Simulation summary

Calculations on Sc4Ga3N7 (space group R3m) (on the lattice of Sc4In3N7) with GW (G0W0 from r2SCAN) yield a calculated smallest direct gap of 2.206 eV.
Calculations on calcium silver chloride (CaAgCl3) (space group P-31m) with GW (G0W0 from r2SCAN) yield a calculated smallest direct gap of 5.502 eV.
Calculations on Cu2CdGeTe4 (space group I-42m) (+0.8% uniaxial strain along [001]) with GW (G0W0 from HSE06) yield a calculated smallest direct gap of 0.653 eV.
Calculations on LaAuSe2 (space group Pnnm) (on the lattice of LaAuS2) with GW (G0W0 from r2SCAN) yield a calculated smallest direct gap of 1.917 eV.